DFT results

Crystal; Space group; System; Functional; Remark; Result
trigonal GeSiO4; P3_121; V_O, 6c site at fractional coordinates (0.11, 0.7, 0.28), growth optimized for forming this defect; r2SCAN with HSE06 band edges; further charges may be stable; formation energy ΔE_f with the Fermi level at the center of the bandgap 1.55 eV
Ge; -; Sn_Ge-Al_Ge associate; HSE06; shallow levels aren't counted; most favorable charge state for all E_F from VBM to CBM -1 e
SrGa2Si2O8; P21/c; O vacancy, site 4e at 0.01 0.07 0.31; r2SCAN with HSE06 band edges; further charges may be stable; "transition level (0/2+) above E_v 2.69 eV; transition level (0/2+) below E_c 3.28 eV"
cubic Sc2O3; -; V_O; r2SCAN with HSE06 band edges; -; "no. of unpaired e⁻ (charge +2) 0.00; no. of unpaired e⁻ (charge +1) 1; no. of unpaired e⁻ (charge 0) 0.00; no. of unpaired e⁻ (charge -1) 1; no. of unpaired e⁻ (charge -2) 0.00"
tetragonal ZnIn2SnP4; I-42m; (001) slab, top layer half a plane of ZnSn, then 2 P, from the bulk band edges; r2SCAN; -; E_vac − E_VBM 5.1 eV
cubic Y3Au3Sb4; I-43d; (100) slab, top layer half a plane of Y2Au2, then 2 Sb, from the bulk band edges; r2SCAN; -; EA 3.8 eV
trigonal NiMnSe2; P-3m1; (10-11) slab, top layer half a plane of Ni, then Se, from the bulk band edges; r2SCAN; -; E_vac − E_VBM 5.2 eV
orthorhombic Ba3B2N4; P2_12_12_1; (102) slab, top layer half a plane of N, then half a plane of Ba, half a plane of N and N; r2SCAN; -; surface energy σ 0.6 J/m^2
Y2Ru2O7 pyrochlore; -; V_Y^×, under yttrium-rich conditions; r2SCAN; -; "defect formation energy (no ionic relaxation) 11.72 eV; ΔM_tot 1 Bohr magnetons"
monoclinic MnFeF5; C2/c; (10-2) slab, top layer F, then MnFeF3, from the bulk band edges; HSE06; -; E_vac − E_VBM 7.1 eV
orthorhombic Zr3Cu4Si4; Immm; V_Zr^×, under Zr-rich conditions, 4j site with fractional coordinates 0.5, 0, 0.37; r2SCAN; -; ΔE_f 2.8 eV
tetragonal AgIn2AsSe2; I-4m2; (101) slab, top layer Se, then In and, on the other side, top layer In, then As; r2SCAN+rVV10; -; "average surface energy of the two slab faces 0.63 J/m^2; directionally averaged mean tensile surface stress f 0.2 N/m"
β-BaP2O6; -; (001) slab, top layer O, then O and P; r2SCAN; -; "position of filled surface states above the valence band edge 0.15 eV; average surface stress (f_xx + f_yy)/2 (positive in tension) 0.6 N/m"
hexagonal Mo2Se3S; P-6m2; -; r2SCAN+rVV10; -; atomic volume 20 Å³ per atom
ZnMnSiO4; Cmcm; (010) surface, ending in half a plane of O over Zn; r2SCAN+U; -; calculated E_gap at the surface 2.29 eV
rutile SnO2; -; V_Sn-Ta_Sn associate; HSE06; "Ta_Sn–v_Sn(+2) can rearrange into a lower defect; the host may rearrange around Ta_Sn–v_Sn(+2); a lower state of Ta_Sn–v_Sn(+2) may be missing; Ta_Sn–v_Sn can rearrange into a lower defect"; spin magnetic moment in the +2 charge state 1 Bohr magnetons